Computed values

DFT-HSE06 run on HfSiO4 (I41/amd), W migration by the interstitial mechanism, path: the lowest for long-range travel along one line, charge +2 (remark: the supercell may bias an open shell's anisotropy; not checked against measurements) finished: lowest principal value of the saddle's elastic dipole less the ground state's orientation average (positive if it expands the crystal) = -3.5 eV, middle principal value of the saddle's elastic dipole less the ground state's orientation average (positive if it expands the crystal) = 4.5 eV, highest principal value of the saddle's elastic dipole less the ground state's orientation average (positive if it expands the crystal) = 11.5 eV
DFT-r2SCAN run on δ-TiN, diffusion of titanium-site silver via titanium vacancies, path: the lowest for long-range travel (remark: a rival form or path lies close; not checked against measurements) finished: lowest principal value of the saddle's elastic dipole less the ground state's orientation average (positive if it expands the crystal) = 1.3 eV, middle principal value of the saddle's elastic dipole less the ground state's orientation average (positive if it expands the crystal) = 8.9 eV, highest principal value of the saddle's elastic dipole less the ground state's orientation average (positive if it expands the crystal) = 20.9 eV
DFT-PBEsol run on beta-Si3N4, chromium diffusing interstitially, path: the lowest for long-range travel along one line, charge +1 (remark: the supercell may bias an open shell's anisotropy; not checked against measurements) finished: lowest principal value of the saddle's elastic dipole less the ground state's orientation average (positive if it expands the crystal) = -0.8 eV, middle principal value of the saddle's elastic dipole less the ground state's orientation average (positive if it expands the crystal) = 0.6 eV, highest principal value of the saddle's elastic dipole less the ground state's orientation average (positive if it expands the crystal) = 0.6 eV
DFT-PBEsol run on 3C-SiC (F-43m), Zn migration by the interstitial mechanism, path: the lowest for long-range travel, charge +2 (remark: not checked against measurements) finished: lowest principal value of the saddle's elastic dipole less the ground state's orientation average (positive if it expands the crystal) = -6.6 eV, middle principal value of the saddle's elastic dipole less the ground state's orientation average (positive if it expands the crystal) = 5.7 eV, highest principal value of the saddle's elastic dipole less the ground state's orientation average (positive if it expands the crystal) = 5.7 eV
DFT-HSE06 run on bixbyite In2O3 (Ia-3), Si migration by the vacancy mechanism, path: the lowest for long-range travel, on In's site, paired with a vacancy of In, charge -2 (remark: a rival form or path lies close; not checked against measurements) finished: lowest principal value of the saddle's elastic dipole less the ground state's orientation average (positive if it expands the crystal) = -17.9 eV, middle principal value of the saddle's elastic dipole less the ground state's orientation average (positive if it expands the crystal) = -11.9 eV, highest principal value of the saddle's elastic dipole less the ground state's orientation average (positive if it expands the crystal) = -4.8 eV
DFT-PBEsol run on alpha-quartz SiO2 (P3221), S migration by the vacancy mechanism, path: the lowest for long-range travel along one line, on O's site, paired with a vacancy of O, charge 0 (remark: a rival form or path lies close; not checked against measurements) finished: lowest principal value of the saddle's elastic dipole less the ground state's orientation average (positive if it expands the crystal) = -12.4 eV, middle principal value of the saddle's elastic dipole less the ground state's orientation average (positive if it expands the crystal) = 4.8 eV, highest principal value of the saddle's elastic dipole less the ground state's orientation average (positive if it expands the crystal) = 6.8 eV
DFT-PBEsol run on monoclinic HfO2 (P21/c), Ru migration by the interstitial mechanism, path: the lowest for long-range travel within one plane, charge +1 (remark: the supercell may bias an open shell's anisotropy; not checked against measurements) finished: lowest principal value of the saddle's elastic dipole less the ground state's orientation average (positive if it expands the crystal) = -0.9 eV, middle principal value of the saddle's elastic dipole less the ground state's orientation average (positive if it expands the crystal) = 15.9 eV, highest principal value of the saddle's elastic dipole less the ground state's orientation average (positive if it expands the crystal) = 28.5 eV
DFT-r2SCAN run on sinoite (Si2N2O), fluorine diffusing interstitially, path: the lowest for long-range travel along one line, charge -1 (remark: not checked against measurements) finished: lowest principal value of the saddle's elastic dipole less the ground state's orientation average (positive if it expands the crystal) = -7.6 eV, middle principal value of the saddle's elastic dipole less the ground state's orientation average (positive if it expands the crystal) = 3.5 eV, highest principal value of the saddle's elastic dipole less the ground state's orientation average (positive if it expands the crystal) = 11.4 eV